Calculated properties

| formula | space group | method | result |
|---|---|---|---|
| Pd8Ge2S | C2/m | r²SCAN | N_4d(E_F) of Pd in states/(eV·Pd atom) 0.27; N_4s(E_F) of Ge in states/(eV·Ge atom) 0.056; N_4p(E_F) of Ge in states/(eV·Ge atom) 0.31; N_3p(E_F) of S in states/(eV·S atom) 0.45 |
| Hf3C2P | P6_3/mmc | r²SCAN | N_5d(E_F) of Hf in states/(eV·Hf atom) 0.32; N_2p(E_F) of C in states/(eV·C atom) 0.078; N_3p(E_F) of P in states/(eV·P atom) 0.15 |